| crystal | space group | case | theory | remark | result |
|---|---|---|---|---|---|
| TaRu5Si4 | - | (101) film, ca. 9 Å thick, in the ordered crystal's own setting | GGA-PBEsol | - | density of states within about 0.2 eV of the Fermi level 0.508 states/eV per atom |
| LuCuIn | P-62m, #189 | - | r²SCAN | doubtful | density of states within about 0.2 eV of the Fermi level 0.366 states/eV per atom |
| Fe3Ga | - | (10-10) film, ~13 Å thick | r²SCAN | - | density of states within about 0.2 eV of the Fermi level 0.629 states/eV per atom; spin polarisation near the Fermi level -46.84 %; largest spin moment on one atom 2.930 μB |
| Y3RhIn2Al3 | P-62m | (10-10) surface, 18.5 Å film | HSE12 | doubtful | density of states within about 0.2 eV of the Fermi level 0.437 states/eV per atom |
| Bi2SbTe | R-3m, #166 | (10-10) surface, film thickness 8.0 Å | HSEsol | doubtful | density of states within about 0.2 eV of the Fermi level 0.375 states/eV per atom |
| IrCu3Al6 | P3m1, #156 | (11-20) surface, film thickness 4.1 Å | GGA-PBEsol | - | density of states within about 0.2 eV of the Fermi level 0.493 states/eV per atom |
| Sc4C2SbTe | P-6m2 | (11-20) surface, 5.2 Å film | TM | - | density of states within about 0.2 eV of the Fermi level 0.505 states/eV per atom |
| MgYAl | - | (10-10) film, ~9 Å thick, outermost Y replaced by La | HSE | doubtful | density of states within about 0.2 eV of the Fermi level 0.611 states/eV per atom |
| GdBi | Fm-3m | - | GGA-PBEsol | doubtful: the average over energy may be far from the value at the Fermi level itself, and can even change the other way | density of states within about 0.2 eV of the Fermi level 0.222 states/eV per atom; spin polarisation near the Fermi level -23.44 % |
| NbPd | - | (101) film, ≈9-Å-thick layer, film plane {111} in the underlying cubic frame, outermost Nb exchanged for Cd | GGA-PBEsol | - | density of states within about 0.2 eV of the Fermi level 0.755 states/eV per atom |
| Sr2IrZn | R3m, #160 | (11-20) surface, film thickness 19.5 Å | r²SCAN+SOC | - | density of states within about 0.2 eV of the Fermi level 0.626 states/eV per atom |
| BaSbAs | P3m1, #156 | (11-20) surface, film thickness 14.4 Å | r²SCAN+SOC | - | density of states within about 0.2 eV of the Fermi level 0.430 states/eV per atom |
| Pt2PdIn4 | - | (10-11) film, about 7 Å thick (on the ordered crystal's own axes), with Ga for the outermost In | r²SCAN | - | density of states within about 0.2 eV of the Fermi level 0.362 states/eV per atom |
| chromium gallium carbide (Cr2GaC) | R3m, #160 | - | r²SCAN | - | density of states within about 0.2 eV of the Fermi level 0.618 states/eV per atom; mean Fermi velocity 3.088 10⁵ m/s |
| CaAg4P2 | P42/mnm | (001) surface, 10.2 Å film | GGA-PBEsol | - | density of states within about 0.2 eV of the Fermi level 0.169 states/eV per atom |
| YZnGa3 | - | (100) film, about 8 Å thick, with Sn for the outermost Ga | HSE | doubtful | density of states within about 0.2 eV of the Fermi level 0.284 states/eV per atom |